1. In₃GaPSb₃ (112̄0) surface [No. 160], 4.4 Å thick film: DFT-r2SCAN EA 3.68 eV
2. YGaI₄ [No. 12], 2D sheet, 2-layer: rVV10 EA 4.16 eV
3. Te₂Se [No. 186], 2D sheet, 1 ML: HSE06+D3(BJ) (remark: doubtful) EA 4.81 eV
4. ScI₃ (scandium iodide) [No. 148], 2D sheet, 2-layer: r2SCAN+D3(BJ) EA 4.08 eV
5. CuCd₂GaS₄ (010) surface [No. 8], 3.9 Å thick film: DFT-PBEsol EA 3.74 eV
6. β-osmium tetraphosphide (001) surface, 18.7 Å thick film: TASK EA 4.21 eV
7. Cd5S2Se2Te [Cm], (010) surface, 4.3 Å film: HISS EA 3.39 eV
8. CaB2C2 [I4/mcm], (100) surface, 8.0 Å film: DFT-r2SCAN EA 3.34 eV